{"formula": "Rh₃IrZr₂", "sg": "R3̄m", "xc": "AM05", "remark": "doubtful: it includes the strain energy of another functional's geometry", "ΔHf [eV per atom]": -0.6}
{"formula": "ZrNi2In5", "sg": "I4/mmm", "xc": "MACE-MPA-0 (machine-learned potential)", "G_Hill [GPa]": 36.00, "VRH Young's modulus [GPa]": 95.07, "elastic tensor component C11 [GPa]": 131.3, "elastic tensor component C12 [GPa]": 64.12, "elastic tensor component C13 [GPa]": 69.75, "elastic tensor component C33 [GPa]": 124.9}